DFT results

| Crystal | Space group | System | Method | Remark | Result |
|---|---|---|---|---|---|
| tetragonal PbTiO3 | P4mm | Sb on Ti's site, with the pure elements as reservoirs | DFT-HSE06 | a hybrid suits this metal reservoir poorly; not checked against measurements | formation energy with Fermi level in mid gap 6.11 eV; most stable charge with Fermi level in mid gap 1 e; formation energy with Fermi level at valence band top (charge +1) 4.54 eV; formation energy with Fermi level at valence band top (charge -1) 9.26 eV |
| CuAu-I AlGaAs₂ | - | Mo dopant on a Ga site, ordered alloy, at the chemical-potential limit that minimizes the defect formation energy, μ_Mo = -0.36 eV and μ_Ga = -0.65 eV referenced to the elements | r2SCAN with HSE06 band edges | not checked against measurements | formation energy with Fermi level in mid gap 2.42 eV |
| o-hafnium(IV) oxide | Pca2₁, No. 29 | As dopant on an O site, substitutional 4a site bonded to 3 Hf and 1 O, mean bond length at the site 2.21 Å, atoms exchanged with the pure elemental phases | rev-vdW-DF2 with HSE06 band edges | not checked against measurements | formation energy with Fermi level in mid gap 9.26 eV; most stable charge with Fermi level in mid gap 1 e |
| Al₇InN₈ | Cm, No. 8 | Bi dopant on an Al site, ordered alloy, Wyckoff position 2a, coordinated by 4 N at an average distance of 1.91 Å, chemical potentials referenced to the elemental phases | DFT-HSE06 | not checked against measurements | formation energy with Fermi level in mid gap 6.93 eV; most stable charge with Fermi level in mid gap 0.00 e; formation energy with Fermi level at valence band top (charge +2) 3.08 eV; formation energy with Fermi level at valence band top (charge +1) 4.69 eV; formation energy with Fermi level at valence band top (charge 0) 6.93 eV; formation energy with Fermi level at valence band top (charge -1) 11.36 eV |